Al3Ga2Mg2 (100) surface [C2/m], t_film = 9.5 Å by r2SCAN+D3(BJ) => workfunction 4.1 eV
Ca2YAg [P4mm], (110) surface, 5.2 Å film by HSE06 => workfunction 2.8 eV
Nb3Ta2Zr (110) surface [P4/mmm], t_film = 4.7 Å by AM05 => workfunction 3.9 eV
Pt4Rh4W (110) surface [I4/mmm], t_film = 11.5 Å by r²SCAN => workfunction 5.1 eV
Ga3RhIr2Mg3 (10-10) surface [P-62m], t_film = 12.6 Å by LDA => workfunction 4.1 eV
RhHf3S6 (11-20) surface [R-3], t_film = 12.1 Å by HSE03 => workfunction 5.0 eV
YIrGe [Pnma], (010) surface, 8.5 Å film by HISS => workfunction 3.7 eV
PtSn4-type Sn4Ir (010) surface, t_film = 23.0 Å by optB86b-vdW => workfunction 4.5 eV
CoV5 (010) surface [Cmmm], t_film = 18.3 Å by LDA => workfunction 4.6 eV
NiIrSe4 [C2/m], nanosheet, 2 layers thick by r2SCAN-L => workfunction 5.4 eV
IrSr2 (110) surface [Fm-3m], t_film = 7.6 Å by r²SCAN => workfunction 2.8 eV
Au2Ca3Sr4 (010) surface [C2/m], t_film = 6.2 Å by PBEsol => workfunction 2.7 eV